- α-cristobalite SiO2(101) with 4.9 single silanols per nm², O atom (in CH3AlClO3; bonded to 2 O) of the adsorbed product of the step O-AlMeCl* + O3 → O-AlCl(CH2-OOOH)* (earlier: AlMe2Cl monomer binds at O-H and loses Me as CH4), coverage 0.61 per nm²: HSE06 ΔSCF on r2SCAN+rVV10 geometries (remark: its lab check passed, but had no case like this; the product may have lower forms; less sure, as electrons probably drifted into a level that the hole pulls down) O 1s binding energy (referenced to the vacuum level of the adsorbate-free surface, calibrated to one measured line) 541.29 eV, O 1s binding energy shift relative to the substrate peak 3.34 eV
- transition state for the insertion reaction SiH2I2 + GeH2 → GeH3SiHI2 in the gas phase, singlet pathway: ωB97X-D3(BJ) absolute value of the imaginary frequency 32 1/cm, bond length d_Si–H of the additional bond between the two reacting species 1.51 Å, Si-H MBO (additional reactant–reactant bond) 0.73, overall charge on the first reactant's atoms by Hirshfeld (stockholder) partitioning 0.04 e
- (2×1)-reconstructed Si0.5Ge0.5(100) surface with each dimer atom terminated by one chlorine atom, etch step (*Si)SiCl3 + HCl(g) → *SiH + SiCl4(g) (HCl breaking the last Si-Si back bond; once the site has reacted with 2 HCl), at the Si initially coordinated to three Cl (2.04, 2.04, 2.04 Å) and one Si (2.38 Å), cleavage of its 2.38 Å bond, 1.22 nm² surface cell: RPBE//r2SCAN+rVV10 (remark: r2SCAN+rVV10 missed its lab check on barriers; a higher saddle may lie on the way; a lower path may exist; includes the strain of a crowded layer; may include the relief of strain in an etched pit; one random arrangement of the alloy) ΔE‡_rev (adsorbed products → TS) 4.49 eV
- bare (0001) face of beta-Si3N4, surface Si atom (bonded to 3 N, and to Cl of the adsorbate; 0.1 Å below the adsorbate-free surface's top heavy atom) beside the adsorbed product of the step SiCl3* → SiCl2* + Cl* (earlier: Si2Cl6 dissociates at its bond to SiCl3; SiCl3 = trichlorosilyl), adsorption density 0.67 nm⁻²: HSE06 ΔSCF on r2SCAN+rVV10 geometries (remark: its lab check passed, but had no case like this; the surface is metastable, as it has a lower form; the product may have lower forms) Si 2p3/2 binding energy (referenced to the vacuum level of the adsorbate-free surface, calibrated to one measured line) 106.59 eV, Si 2p3/2 binding energy shift relative to the substrate peak -0.22 eV
- amorphous Ta45Ti30N25 (a-Ta45Ti30N25), amorphized by a melt-quench cycle: PBEsol (remark: a learned potential made the glass) density of states at the Fermi energy N(EF) 0.69 states/(eV atom)
- diffusion of the pair of substitutional Cu and a vacancy on Al sites along the coincidence interface of Al3Sc(111) with Ta-terminated WC-type TaN(0001), 1:4 heterointerface supercell, azimuthal angle 0°, misfit strain of -1.6% and -1.6% accommodated in TaN: PBEsol (remark: the same calculation in r2SCAN missed its lab check; an idealized interface) migration barrier Em, [10-1] direction 1.19 eV, migration barrier Em, [-12-1] direction 1.19 eV, lowest activation energy for migration along the boundary minus that in the bulk 0.03 eV, migration barrier in the easiest direction minus the bulk's, plus the segregation energy 0.65 eV
- Si2CN4 (space group Aea2), Ga on Si's site: DD-RSH-CAM (remark: the carriers may be the host's own; a charge may not be stable; this method missed its lab check) (1+/0) charge transition level above the VBM 0.91 eV, donor ionization energy (1+/0) 6.54 eV
- bilayer of H-MoSeTe (Te-Mo-Se from the bottom) on H-MoSeTe (Se-Mo-Te from the bottom) in AbA CbC stacking, stacking sequence read from the bottom up, capital letters denote anions: HSE06-D3(BJ) on r2SCAN+rVV10 geometries (remark: not checked against measurements; sensitive to the layer spacing, which this method didn't relax) energy difference ΔE with respect to the AbA BaB stacking order 83.47 meV per unit cell
- beta-Ga2O3 (space group C2/m), vanadium (V, which isn't a vacancy) on Ga's site, charge 0, spin 1, on the Ga site with 6 O at a mean 2.00 Å, about Cs symmetry, nucleus: Ga with 4 O at 1.83 to 1.86 Å, 3.43 Å from the atom with the most spin, mean of 2 alike: DD-PBE0 on HSE06 geometries (remark: the isotropic part lacks core polarization) ⁶⁹Ga isotropic hyperfine coupling 5.92 MHz, b(⁶⁹Ga) (axial hf term, A∥ = a + 2b) 0.61 MHz
- R-3c α-Ga2O3 with 1.56% Hf_Ga (Hf concentration 6.5×10²⁰ cm⁻³), neutral dopants arranged periodically, fixed undoped r2SCAN cell, without spin-orbit interaction: r2SCAN (remark: not checked against measurements) n/ND 1
- Ca solute at the Σ3 (111)[1-10] STGB in fcc Cu, area per solute atom of 0.66 nm²: RPBE (remark: the same calculation in r2SCAN missed its lab check) solute binding energy at the most stable site relative to a substitutional site in bulk Cu, negative if bound 0.04 eV
- OH-terminated amorphous Ta2O5 (4.7 OH/nm²), reaction O-H* + O-TaCl4* → (O)2TaCl3* + HCl (later ligand exchange; following O-H* + TaCl5 → O-TaCl4* + HCl; the grafted Ta is bonded to one O of the surface; one surface proton has also moved), 1.27 nm² supercell: RPBE//r2SCAN+rVV10 (remark: not checked against measurements; includes a rearrangement after desorption; may be largely strain; one patch of a glass that a learned potential made) E_des (product) 0.00 eV
- bcc Mo Σ9 (114)[1-10] symmetric tilt grain boundary, Mg diffusion: r2SCAN (remark: this method missed its lab check) Mg_Mo–V_Mo pair migration barrier along [1-10] 2.44 eV, Mg_Mo–V_Mo pair migration barrier along [22-1] 2.58 eV, migration energy of the Mg interstitial or interstitialcy along [22-1] 2.16 eV
- WS2 (5 layers, AbA CaC AbA CaC AcA), stacking sequence read from the bottom up, capital letters denote anions: rev-vdW-DF2 (remark: not checked against measurements; this method probably binds layers somewhat too strongly) interlayer binding energy per interface 22.62 meV/Å²
- baddeleyite (zirconia), Al on the Zr site complexed with F in an interstitial position, charge -1, spin 1/2, about C1 symmetry, nucleus: O with 1 O at 2.07 Å and 3 Zr at 2.09 to 2.18 Å, 2.07 Å from the atom with the most spin: DD-PBE0 on HSE06 geometries (remark: this charge is never the stable one) ¹⁷O A_iso -50.0 MHz, anisotropic ¹⁷O hyperfine coupling constant b (A∥ = a + 2b) -59.7 MHz, ¹⁷O quadrupolar coupling constant CQ -4.00 MHz, Voronoi atomic spin population ρ 0.357 electrons
- GaAs (space group F-43m), Si on Ga's site at the perfect screw dislocation, Burgers vector 1/2⟨110⟩, line along ⟨110⟩, core structure: glide set, reconstructed with a double period, one defect per 16.0 Å of line: r2SCAN (remark: this method missed its lab check in Si) Eb to the dislocation (Eb > 0 attractive), EF at midgap, q_core = 0, q_bulk = +1 0.30 eV, Eb to the dislocation (q = +1, Eb > 0 attractive) 0.20 eV